Calculated properties

Within CCSD(T)//ωB97X-D3(BJ), gaseous GaMe2Br (name: bromodimethylgallium) (remark: not checked against measurements) is found to have an adiabatic ionization energy of 9.38 eV, an EA_adiab of 0.53 eV and a vertical detachment energy (VDE) of the anion of 1.56 eV.
gaseous Ga(NEt2) (name: (diethylamido)gallium) was studied in B2GP-PLYP-D3(BJ)//ωB97X-D3(BJ) (remark: not checked against measurements), where its adiabatic ionization energy equals 7.26 eV.
gaseous Al(NH2)3 (name: triamidoaluminium) was studied in B2GP-PLYP-D3(BJ)//ωB97X-D3(BJ) (remark: not checked against measurements), where its adiabatic ionization energy equals 8.96 eV.
Within r2SCAN-D4//ωB97X-D3(BJ), gaseous tBuCOOH (name: pivalic acid) is found to have an adiabatic ionization energy of 9.42 eV.
Within ωB97M-V//ωB97X-D3(BJ), gaseous Ti(vinyl)(OMe)2 (name: dimethoxo(vinyl)titanium) (remark: not checked against measurements) is found to have an adiabatic ionization energy (AIE) including structural rearrangement of the cation of 6.46 eV.
Within r2SCAN-D4//ωB97X-D3(BJ), gaseous GeHCl (name: chlorogermylene) (remark: not checked against measurements) is found to have an adiabatic ionization energy of 9.24 eV, a vertical electron affinity EA_v of 1.26 eV, an EA_adiab of 1.43 eV and a vertical detachment energy (VDE) of the anion of 1.55 eV.
gaseous AsH2(OtBu) (name: (tert-butoxy)arsine) was studied in r2SCAN-D4//ωB97X-D3(BJ) (remark: not checked against measurements; the ion is at best metastable), where its adiabatic ionization energy equals 8.50 eV, its EA_adiab equals -0.03 eV and its vertical detachment energy (VDE) of the anion equals 1.24 eV.
Within r2SCAN-D4//ωB97X-D3(BJ), gaseous SiBr2I2 (name: dibromodiiodosilane) (remark: not checked against measurements) is found to have an adiabatic ionization energy (AIE) including structural rearrangement of the cation of 9.14 eV, a vertical electron affinity EA_v of 0.68 eV, an EA_adiab of 1.81 eV and a vertical detachment energy (VDE) of the anion of 2.80 eV.
gaseous SBr (name: sulfur monobromide) was studied in r2SCAN-D4//ωB97X-D3(BJ), where its adiabatic ionization energy equals 9.24 eV.
gaseous CHClBrI (name: bromochloroiodomethane) was studied in ωB97M-V//ωB97X-D3(BJ) (remark: not checked against measurements), where its adiabatic ionization energy (AIE) including structural rearrangement of the cation equals 9.55 eV, its vertical electron affinity EA_v equals 0.22 eV and its AEA to a weakly bound anionic complex of fragments equals 1.50 eV.
Within ωB97M-V//ωB97X-D3(BJ), gaseous CdI2 (name: cadmium diiodide) (remark: not checked against measurements) is found to have an adiabatic ionization energy of 9.44 eV and an EA_adiab of 1.61 eV.
Within ωB97M-V//ωB97X-D3(BJ), gaseous YH(OEt) (name: ethoxohydridoyttrium) (remark: not checked against measurements) is found to have an adiabatic ionization energy of 5.62 eV.
Within CCSD(T)//ωB97X-D3(BJ), gaseous TiCl2Br2 (name: dibromodichlorotitanium) (remark: not checked against measurements) is found to have an adiabatic ionization energy of 10.53 eV.
gaseous CF3CFCl was studied in ωB97M-V//ωB97X-D3(BJ) (remark: not checked against measurements), where its adiabatic ionization energy equals 8.86 eV.
gaseous LaBr (name: lanthanum monobromide) was studied in B2GP-PLYP-D3(BJ)//ωB97X-D3(BJ) (remark: not checked against measurements; a ground state's spin is unsure), where its adiabatic ionization energy equals 5.69 eV.
Within ωB97M-V//ωB97X-D3(BJ), gaseous Ta(NEt)Cl2 (name: dichloro(ethylimido)tantalum) (remark: not checked against measurements) is found to have an adiabatic ionization energy of 7.81 eV.
Within CCSD(T)//ωB97X-D3(BJ), gaseous ScCl (name: scandium monochloride) (remark: not checked against measurements; a ground state's spin is unsure) is found to have an adiabatic ionization energy of 6.68 eV, a vertical electron affinity EA_v of 1.03 eV and an EA_adiab of 1.16 eV.
Within CCSD(T)//ωB97X-D3(BJ), gaseous Zn(OiPr) (name: isopropoxozinc) (remark: not checked against measurements; the ion is at best metastable) is found to have an adiabatic ionization energy of 8.01 eV.
gaseous CrS3 (name: chromium trisulfide) was studied in ωB97M-V//ωB97X-D3(BJ) (remark: not checked against measurements; unsure, as CCSD(T) disagrees; spin-contaminated), where its adiabatic ionization energy (AIE) including structural rearrangement of the cation equals 7.08 eV.
Within ωB97M-V//ωB97X-D3(BJ), gaseous In(OiPr)2 (name: diisopropoxoindium) (remark: not checked against measurements; the ion is at best metastable) is found to have an adiabatic ionization energy of 6.88 eV.
gaseous OsCp (name: (cyclopentadienyl)osmium) was studied in PBE0-D3(BJ)//ωB97X-D3(BJ) (remark: not checked against measurements; a structure keeps a stray imaginary mode), where its adiabatic ionization energy equals 6.13 eV and its vertical electron affinity EA_v equals 0.69 eV.
gaseous BiMe (name: methylbismuth) was studied in PBE0-D3(BJ)//ωB97X-D3(BJ), where its adiabatic ionization energy equals 7.49 eV.
gaseous PdF4 (name: palladium tetrafluoride) was studied in B2GP-PLYP-D3(BJ)//ωB97X-D3(BJ) (remark: not checked against measurements; a ground state's spin is unsure), where its adiabatic IP (cation fragments into a weakly bound complex) equals 13.59 eV.
gaseous BCl(NHtBu) (name: (tert-butylamido)chloroboron) was studied in ωB97M-V//ωB97X-D3(BJ) (remark: not checked against measurements), where its adiabatic ionization energy equals 6.11 eV.
gaseous Rh(NH2)2 (name: diamidorhodium) was studied in PBE0-D3(BJ)//ωB97X-D3(BJ) (remark: not checked against measurements; a ground state's spin is unsure), where its adiabatic ionization energy equals 7.62 eV, its EA_adiab equals 1.15 eV and its vertical detachment energy (VDE) of the anion equals 1.42 eV.
Within ωB97M-V//ωB97X-D3(BJ), gaseous SiF3(PMe3) (name: trifluoro(trimethylphosphine)silicon) (remark: not checked against measurements) is found to have an adiabatic ionization energy of 4.80 eV.
gaseous CH3SS was studied in ωB97M-V//ωB97X-D3(BJ) (remark: not checked against measurements), where its adiabatic ionization energy equals 8.59 eV.
gaseous GaClBr2 (name: dibromochlorogallium) was studied in CCSD(T)//ωB97X-D3(BJ) (remark: not checked against measurements), where its adiabatic ionization energy equals 10.61 eV, its vertical electron affinity EA_v equals 0.63 eV, its EA_adiab equals 1.94 eV and its vertical detachment energy (VDE) of the anion equals 3.16 eV.
Within ωB97M-V//ωB97X-D3(BJ), gaseous SbH(SiH3) (name: hydrido(silyl)antimony) (remark: not checked against measurements) is found to have an adiabatic ionization energy (AIE) including structural rearrangement of the cation of 8.11 eV.
Within ωB97M-V//ωB97X-D3(BJ), gaseous ZrClI (name: chloroiodozirconium) (remark: not checked against measurements) is found to have an adiabatic ionization energy of 7.12 eV.
gaseous Mg(NMe2) (name: (dimethylamido)magnesium) was studied in B2GP-PLYP-D3(BJ)//ωB97X-D3(BJ) (remark: not checked against measurements; a ground state's spin is unsure), where its adiabatic ionization energy equals 6.86 eV.
Within B2GP-PLYP-D3(BJ)//ωB97X-D3(BJ), gaseous OsO3 (name: osmium trioxide) (remark: not checked against measurements; spin-contaminated) is found to have an adiabatic ionization energy of 11.38 eV.